Calculated properties

Task: estimate the DFT-HSE06 result for a (110)-oriented YScCu surface [#107] (slab thickness = 7.0 Å).
Answer: DOS near EF (about ±0.2 eV) 1.126 states/eV per atom

Task: estimate the LC-ωPBE result for a neutral C vacancy defect in manganese carbonate [#13] (40-atom simulation cell) (remark: not the ground state).
Answer: net magnetic moment of the simulation cell (spin only) 36 μB and maximum site-projected spin moment 4.627 μB

Task: estimate the DFT-HSE06 result for a Te substitutional on Se in rock-salt tin selenide [#225] (1 of 16 replaced).
Answer: theoretical gap between the highest occupied and lowest unoccupied levels 0.026 eV

Q: What does r2SCAN+rVV10 give for Rh₃Co₄ [#166]?
A: The mean atomic volume is 12.3 A^3/atom.

Q: What does PET-MAD-S 1.6+D3(BJ) (machine-learned potential) give for In3GaP2Sb2 [Amm2]?
A: The polycrystalline transverse sound velocity is 2.220 km/s and the Debye temperature from elastic constants is 242.5 K.

Q: What does DFT (LDA) give for a Sb substitutional on Ta in TaMoSi₂C₄ [#156] (1 of 4 replaced)?
A: The DOS near EF (about ±0.4 eV) is 0.352 states/eV per atom.

Q: What does DFT (LDA) give for a neutral Br vacancy in CuGaBr4 [I-4] (30-atom cell)?
A: The net magnetic moment of the simulation cell (spin only) is 1 μB and the maximum site-projected spin moment is 0.226 μB.

Task: estimate the HSE12s result for a (100)-oriented Hf₂TiMoSi₂ surface [#11] (slab thickness = 13.8 Å).
Answer: DOS near EF (about ±0.2 eV) 0.418 states/eV per atom

Task: estimate the DFT-r2SCAN result for neutral Pb on the S site (site 3 of 3) in ordered PbS₀.₆₂₅Se₀.₁₂₅Te₀.₂₅ [#10] (32-atom simulation cell).
Answer: mean outward NN displacement Δr around the defect 0.133 Å and largest atomic shift in the host crystal 0.267 Å

Q: What does DFT-r2SCAN give for a (100)-oriented Cr₃Al₄ surface [#139] (slab thickness = 7.5 Å) (remark: doubtful: it includes the strain energy of another functional's geometry)?
A: The E_surf is 1.86 J/m2.

Q: What does DFT-PBEsol give for a neutral Nb-on-Pt antisite (site 1 of 2) in Nb5Pt4Cu [P4/mmm] (40-atom cell, from the pure elements) (remark: doubtful)?
A: The ΔEf is 2.35 eV.

Q: What does SevenNet-l3i5 (machine-learned potential) give for neutral Cr on the Al site in Ti₄CrAlN₂ [#187] (32-atom cell, μi = μi(pure element))?
A: The ΔEf is 2.28 eV.

Task: estimate the DFT-PBEsol result for a 2D sheet of Ta₃Mo₃S₅NSe₆ (middle dopant–dopant configuration) (remark: doubtful: the cells may differ in a second way, such as a distortion that only some of them made, so their differences needn't come from the stated change).
Answer: DOS near EF (about ±0.4 eV) 0.505 states/eV per atom

Q: What does DFT-r2SCAN give for a Pt substitutional on Ag in PdAu₄Ag₄ [#139] (1 of 12 replaced)?
A: The lattice constant a is 8.668 Å, the lattice parameter c is 4.062 Å, the ⟨d⟩ from the doped site to its 12 NNs is 2.880 Å and the relative change in volume per atom is -0.565 %.

Task: estimate the DFT-PBEsol result for MoWNi4Si6 [Pm].
Answer: mean atomic volume 12.7 A^3/atom

Task: estimate the DFT-HSE06 result for a Mg substitutional on Bi (next to 6 Te) in sulphotsumoite (Bi₃Te₂S) (1 of 18 replaced).
Answer: theoretical largest Eg near the Fermi energy 0.264 eV and theoretical gap between the highest occupied and lowest unoccupied levels 0.000 eV

Task: estimate the vdW-DF-cx result for a (001)-oriented Hf₆MnZn₅ surface [#71] (slab thickness = 6.8 Å).
Answer: DOS near EF (about ±0.2 eV) 1.177 states/eV per atom

Task: estimate the DFT-PBEsol result for Sr₄IrAu [#123].
Answer: C33 76.42 GPa, C44 6.94 GPa, VRH Poisson's ratio 0.327, vL (polycrystal) 2.944 km/s, polycrystalline transverse sound velocity 1.492 km/s and Debye temperature from elastic constants 155.8 K

Task: estimate the DFT-PBEsol result for Ag substituting for Mg (site 1 of 2) in Mg3MoN4 [Pmn21] (1 in 12).
Answer: net magnetic moment of the simulation cell (spin only) 0.999 μB and maximum site-projected spin moment 0.229 μB

Task: estimate the DFT-r2SCAN result for a neutral O vacancy defect (site 4 of 4) in NaMoO₂ [#2] (32-atom cell, μi = μi(pure element)).
Answer: ΔEf 5.57 eV

Q: What does DFT-r2SCAN give for Sr substituting for La in La3Ru2 [R-3c] (1 in 18)?
A: The lattice constant a is 7.313 Å, the lattice parameter c is 18.72 Å, the ⟨d⟩ from the doped site to its 4 NNs is 3.221 Å and the relative change in volume per atom is 1.097 %.

Task: estimate the DFT-PBEsol result for the (010) surface of Sr2Pt2In [C2/c] (8.9 Å film).
Answer: DOS near EF (about ±0.2 eV) 0.456 states/eV per atom

Task: estimate the HSE06+D3(BJ) result for ordered Hf₀.₅Zr₀.₅Se₀.₅Te₁.₅ [#8].
Answer: DOS near EF (about ±0.4 eV) 0.117 states/eV per atom

Q: What does r2SCAN+SOC give for a (001)-oriented CuGaOS surface [#14] (slab thickness = 8.8 Å)?
A: The IP is 5.24 eV.